First-principles data

- pentatungsten trisilicide (#140), Cl substituting for Si in an off-center position, Si 4a site: r2SCAN point-defect relaxation volume from a 192-site supercell calculation 8.6 Å^3, nearest defect atom–W distance 2.28 Å, Δr(Cl), displacement of the defect atom from the site centre 0.82 Å, Bader charge of the Cl defect atom -0.88 e
- Mo on S's site in free-standing monolayer 2H-MoS2: rev-vdW-DF2 (remark: not checked against measurements) formation energy of the uncharged defect relative to body-centred cubic molybdenum and alpha-sulfur 5.35 eV, energy of formation when neutral, molybdenum-rich environment 4.02 eV, energy of formation when neutral, sulfur-rich environment 8.03 eV